Task: estimate the r²SCAN+rVV10 result for the reaction La-O-H* + InMe3 → La-O-InMe2* + CH4 (next cycle's ligand exchange; following O-H* + LaCp3 → O-La(C5H5)2* + CpH and then O-La(C5H5)2* + H2O → O-La(C5H5)(OH)* + CpH and then O-La(C5H5)(OH)* + H2O → O-La(OH)2* + CpH; the grafted La is bonded to two O and two OH of the surface) on α-cristobalite SiO2(101) surface with 4.9 single silanol groups/nm² (1.63 nm² cell) (remark: the reference surface relaxed to a lower form; the starting fragment isn't quite the equation's).
Answer: E_HOMO (slab, vs. vacuum, after reaction, any gas product removed) -6.63 eV, E_LUMO of the reacted slab vs. vacuum (any gas-phase product removed) -1.46 eV and outward dipole of the supercell after the reaction and removal of any gaseous by-product, minus that of the pre-reaction surface -0.12 e Å

Q: What does r²SCAN+rVV10 give for the reaction ZrCp(NMe2)3 → Zr(C5H5)(NMe2)2* + NMe2* (dissociative adsorption) on bare β-Si3N4(0001) (1.50 nm² cell)?
A: The E_HOMO − E_vac of the slab before the reaction step is -6.21 eV, the lowest unoccupied eigenvalue of the slab prior to the step (E_vac = 0) is -3.34 eV, the transition-state shift in the cell's outward dipole with respect to the surface before the reaction step is 1.80 e Å and the transition-state Hirshfeld charge of the reacting silicon atom is 0.44 e.

Task: estimate the r²SCAN+rVV10 result for the reaction Si-H* + PO(OMe)3 → Si-PO(OMe)2* + MeOH (ligand exchange on a hydrogen-ended surface) on 2×1-reconstructed Si(100) surface with each dimer atom capped by a single hydrogen atom (1.18 nm² cell) (remark: its k-points omit Γ, so the gap may be too wide).
Answer: E_HOMO − E_vac of the slab before the reaction step -5.26 eV, lowest unoccupied eigenvalue of the slab prior to the step (E_vac = 0) -3.56 eV and E_HOMO (slab, vs. vacuum, after reaction, any gas product removed) -4.91 eV

Q: What does r²SCAN+rVV10 give for the etch step (*Ge)(*GeF)(*Si)SiF + H(g) → (*Ge)(*GeF)SiHF + *Si• (H• breaking the Si-Si back bond) on (100) surface of Si0.5Ge0.5 in the 2×1 reconstruction with one F at each end of every dimer (at a site with one Si that starts bonded to F at 1.59, Si at 2.35, Ge at 2.39 and Ge at 2.47 Å, whose 2.35 Å bond breaks, 1.22 nm² cell) (remark: its k-points omit Γ, so the gap may be too wide; one random arrangement of the alloy)?
A: The E_HOMO − E_vac of the slab before reaction is -7.05 eV and the vacuum-referenced lowest unoccupied eigenvalue of the slab prior to the step is -5.64 eV.